Computed values

HSE06 predicts that an As dopant on a S site (site 3 of 4) in Zn3HgS4 (space group Pm, monoclinic) (1 in 16) (remark: doubtful: the run may have ended in a false, metastable or unconverged electronic or spin state) has a computed largest eigenvalue gap in the neighborhood of the Fermi level of 1.859 eV.
r2SCAN gives a S dopant on a N site (next to 4 In) in AlIn2NP2 (space group P1, triclinic) (1 in 4) an a of 3.945 angstrom, a b of 6.763 angstrom, a lattice parameter c of 10.33 angstrom, a mean dopant–neighbour distance over the 4 closest atoms of 2.615 angstrom and a volume change per atom of 4.843 %.
r²SCAN+rVV10 gives the (010) surface of ZrSr2O4 (space group Pbam, orthorhombic) (5.1 Å film) an IP of 4.26 eV.
rVV10 predicts that a sheet of V2MoTe6 (space group C2/m) (2 layers) has a work function of 4.81 eV.
r²SCAN+D3(BJ) gives a Ga dopant on a B site (next to 2 As and 2 Sb) in B5P2As2Sb (space group Imm2, orthorhombic) (1 in 25) a substitution energy E_sub of 1.31 eV.
PBEsol predicts that a neutral Ta vacancy in TaRu2Rh (space group P4/mmm) (32-atom cell, from the pure elements) has a defect formation enthalpy ΔHf of 5.06 eV.
HSE06 gives the (100) surface of CaRh2GaSi (space group P4/nmm) (4.1 Å film) a mean density of states in a window of roughly ±0.2 eV centred on EF of 0.503 states/eV per atom.
HISS+SOC gives the (101) surface of Ga4CuPt (space group P4/mmm, tetragonal) (10.1 Å film) a computed VBM–CBM gap of 0.00 eV.
r2SCAN gives the (100) surface of AgAuCa6 (space group I4/mmm, tetragonal) (5.2 Å film) a work function of 2.67 eV.
PET-OMat-S+D3(BJ) (machine-learned potential) predicts that an As dopant on a S site (site 1 of 3) in Hf2S3Se (space group P3m1, trigonal) (1 in 12) has a substitution energy E_sub of 2.86 eV.
optB86b-vdW gives the (111) surface of CrV (space group Fd-3m, cubic) (16.6 Å film) (remark: doubtful: it includes the strain energy of another functional's geometry) a surface energy σ of 3.48 J/m^2.
SOGGA predicts that the neutral Al vacancy in AlPt7 (space group Fm-3m, cubic) (32-atom cell) has a mean density of states in a window of roughly ±0.4 eV centred on EF of 0.991 states/eV per atom.